DFT results

r2SCAN meta-GGA predicts that LiMg2TcN4 (space group I-42m) has a magnetization M of 0.00 μ_B/atom.